Computed values

crystal, system, functional, remark, quadrupole coupling C_Q of ¹⁷O [MHz], field-gradient asymmetry η
a-InGaZnO (In:Ga:Zn = 4:1:1), "O atom (bonded to 3 In and 1 Ga; 3.62 Å from the defect) at an O vacancy (charge 0; the missing O was bonded to 3 In and 1 Zn; nearest metals In at 1.9 Å, In at 2.2 Å, Zn at 2.5 Å, In at 2.6 Å and Ga at 3.2 Å)", r2SCAN, such values missed their lab check; a learned potential made the glass, 2.67, 0.23